DFT results

formula & symmetry & system & theory & remark & result \\
\hline
AuInS & P2$_{1}$/c, No. 14 & n-type carriers & r2SCAN + spin-orbit coupling & The undoped crystal's own electrons and holes change the coefficient by 10 μV/K or more up to 10¹⁸ per cm³ at 900 K, and the second set's often at heavier doping and lower temperature too. Those values hang on the gap, and on giving electrons and holes the same relaxation time. r2SCAN usually makes a gap too narrow. HSE06 gives these bands a gap of 1.37 eV & S (300 K, doping 1e+18 cm⁻³) -550 μV/K; S (300 K, doping 1e+19 cm⁻³) -353 μV/K; S (300 K, doping 1e+20 cm⁻³) -161 μV/K; S (300 K, doping 1e+21 cm⁻³) -44 μV/K \\
sulphotsumoite (Bi$_{3}$Te$_{2}$S) & - & hole-type charge carriers & HSE06 + spin-orbit coupling & - & S (300 K, doping 1e+18 cm⁻³) 79 μV/K; S (300 K, doping 1e+19 cm⁻³) 102 μV/K; S (300 K, doping 1e+20 cm⁻³) 107 μV/K; S (300 K, doping 1e+21 cm⁻³) 4 μV/K \\
CsAuF$_{6}$ & R-3, No. 148 & hole-type charge carriers & HSE06 + spin-orbit coupling & The holes are so heavy that they may hop rather than move in bands, which the calculation assumes & S (300 K, doping 1e+18 cm⁻³) 757 μV/K; S (300 K, doping 1e+19 cm⁻³) 559 μV/K; S (300 K, doping 1e+20 cm⁻³) 362 μV/K; S (300 K, doping 1e+21 cm⁻³) 177 μV/K \\
Li4Sr3Ge2N6 & C2/m & electrons & HSE06 + spin-orbit coupling & - & S (300 K, doping 1e+18 cm⁻³) -363 μV/K; S (300 K, doping 1e+19 cm⁻³) -182 μV/K; S (300 K, doping 1e+20 cm⁻³) -106 μV/K; S (300 K, doping 1e+21 cm⁻³) -39 μV/K \\
Zn2SiO5 & Imm2 & holes & r2SCAN + spin-orbit coupling & The holes are so heavy that they may hop rather than move in bands, which the calculation assumes & S (300 K, doping 1e+18 cm⁻³) 775 μV/K; S (300 K, doping 1e+19 cm⁻³) 577 μV/K; S (300 K, doping 1e+20 cm⁻³) 378 μV/K; S (300 K, doping 1e+21 cm⁻³) 177 μV/K \\
Al$_{2}$GeS & I-42d, No. 122 & hole-type charge carriers & HSE06 + spin-orbit coupling & - & S (300 K, doping 1e+18 cm⁻³) 598 μV/K; S (300 K, doping 1e+19 cm⁻³) 402 μV/K; S (300 K, doping 1e+20 cm⁻³) 224 μV/K; S (300 K, doping 1e+21 cm⁻³) 114 μV/K \\
ordered Ba$_{0.5}$Ca$_{0.5}$Al$_{2}$O$_{4}$ & Imm2, No. 44 & n-type carriers & r2SCAN + spin-orbit coupling & - & S (300 K, doping 1e+18 cm⁻³) -382 μV/K; S (300 K, doping 1e+19 cm⁻³) -193 μV/K; S (300 K, doping 1e+20 cm⁻³) -59 μV/K \\
PaOBr$_{3}$ & C2/m, No. 12 & hole-type charge carriers & HSE06 + spin-orbit coupling & - & S (300 K, doping 1e+18 cm⁻³) 636 μV/K; S (300 K, doping 1e+19 cm⁻³) 438 μV/K; S (300 K, doping 1e+20 cm⁻³) 242 μV/K; S (300 K, doping 1e+21 cm⁻³) 64 μV/K \\
AuPS$_{4}$ & P-1, No. 2 & hole-type charge carriers & r2SCAN + spin-orbit coupling & The undoped crystal's own electrons and holes change the coefficient by 10 μV/K or more up to 10¹⁸ per cm³ at 900 K, and the second set's often at heavier doping and lower temperature too. Those values hang on the gap, and on giving electrons and holes the same relaxation time. r2SCAN usually makes a gap too narrow. HSE06 gives these bands a gap of 1.90 eV & S (300 K, doping 1e+18 cm⁻³) 530 μV/K; S (300 K, doping 1e+19 cm⁻³) 334 μV/K; S (300 K, doping 1e+20 cm⁻³) 153 μV/K; S (300 K, doping 1e+21 cm⁻³) 46 μV/K \\
Sr7H12Br2 & P-6 & electrons & r2SCAN + spin-orbit coupling & - & S (300 K, doping 1e+18 cm⁻³) -664 μV/K; S (300 K, doping 1e+19 cm⁻³) -466 μV/K; S (300 K, doping 1e+20 cm⁻³) -274 μV/K; S (300 K, doping 1e+21 cm⁻³) -119 μV/K \\
AgMgInF$_{6}$ & P4$_{2}$nm, No. 102 & n-type carriers & r2SCAN + spin-orbit coupling & - & S (300 K, doping 1e+18 cm⁻³) -410 μV/K; S (300 K, doping 1e+19 cm⁻³) -218 μV/K; S (300 K, doping 1e+20 cm⁻³) -71 μV/K \\
PbZrO4 & I41/a & electrons & HSE06 + spin-orbit coupling & - & S (300 K, doping 1e+18 cm⁻³) -387 μV/K; S (300 K, doping 1e+19 cm⁻³) -199 μV/K; S (300 K, doping 1e+20 cm⁻³) -62 μV/K \\
Zr$_{2}$NiAs$_{2}$ & P6$_{3}$/mmc, No. 194 & n-type carriers & HSE06 + spin-orbit coupling & - & S (300 K, doping 1e+18 cm⁻³) -13 μV/K; S (300 K, doping 1e+19 cm⁻³) -13 μV/K; S (300 K, doping 1e+20 cm⁻³) -13 μV/K; S (300 K, doping 1e+21 cm⁻³) -18 μV/K \\
WO3 & Pbcm & holes & HSE06 + spin-orbit coupling & - & S (300 K, doping 1e+18 cm⁻³) 700 μV/K; S (300 K, doping 1e+19 cm⁻³) 502 μV/K; S (300 K, doping 1e+20 cm⁻³) 306 μV/K; S (300 K, doping 1e+21 cm⁻³) 125 μV/K \\
BaSrZnP₂ & Cmc2₁, No. 36 & valence-band holes & r2SCAN + spin-orbit coupling & The undoped crystal's own electrons and holes change the coefficient by 10 μV/K or more up to 10¹⁸ per cm³ at 900 K, and the second set's often at heavier doping and lower temperature too. Those values hang on the gap, and on giving electrons and holes the same relaxation time. r2SCAN usually makes a gap too narrow. HSE06 gives these bands a gap of 1.28 eV & S (300 K, doping 1e+18 cm⁻³) 419 μV/K; S (300 K, doping 1e+19 cm⁻³) 230 μV/K; S (300 K, doping 1e+20 cm⁻³) 100 μV/K; S (300 K, doping 1e+21 cm⁻³) 48 μV/K \\
LaCuOTe & P4/nmm & holes & HSE06 + spin-orbit coupling & - & S (300 K, doping 1e+18 cm⁻³) 423 μV/K; S (300 K, doping 1e+19 cm⁻³) 234 μV/K; S (300 K, doping 1e+20 cm⁻³) 95 μV/K; S (300 K, doping 1e+21 cm⁻³) 34 μV/K \\